DFT results

- diamond cubic Si (Fd$\bar{3}$m), Va$_{Si}$-mediated N$_{Si}$ diffusion, path: the lowest for long-range travel, charge 0: HSE E$_m$ 3.29 eV